- TaNb2HfC3 (R3m), neutral C vacancy (next to 3 Hf and 3 Ta), 28-atom cell, from the pure elements: PET-OMat-S (machine-learned potential) defect formation energy 1.84 eV
- ordered TiGe<sub>0.25</sub>Si<sub>1.75</sub> (C2, No. 5), neutral Ge-on-Si antisite (Ge<sub>Si</sub>) (site 4 of 5), 24 atoms per supercell, pure elements as reference: PBEsol defect formation energy 0.34 eV
- Sr<sub>2</sub>H<sub>2</sub>ClBr (P4mm, No. 99), neutral Br-on-Cl antisite (Br<sub>Cl</sub>), 24 atoms per supercell, pure elements as reference: PET-OMat-S (machine-learned potential) defect formation energy 0.58 eV
- bismuth oxysulphide (I4/mmm, No. 139), neutral S-on-Bi antisite (S<sub>Bi</sub>), 25 atoms per supercell, pure elements as reference: PBE (remark: doubtful: it includes the strain energy of another functional's geometry) defect formation energy 2.52 eV